{"formula": "amorphous InGaZnO4 of low density (4.75 g/cm³)", "case": "Zn atom (bonded to 3 O; to 4 O without the defect; 2.49 Å from the defect) at an O vacancy holding one H (charge +1; as H on metal; the missing O was bonded to 2 In and 1 Zn; nearest metals In at 2.1 Å, Zn at 2.5 Å, In at 2.6 Å, Zn at 2.9 Å and Zn at 3.7 Å)", "xc": "r2SCAN meta-GGA", "remark": "not checked against measurements; a learned potential made the glass; without the cell's charged background, about 0.2 eV higher per unit of positive charge; with the core hole its sign may differ", "Zn 1s XPS binding energy shift (initial-state approximation) referenced to the mean of all Zn sites in the defect-free film [eV]": 0.81, "initial-state Zn 1s core-level binding energy shift relative to the same atom in the defect-free structure [eV]": 0.70}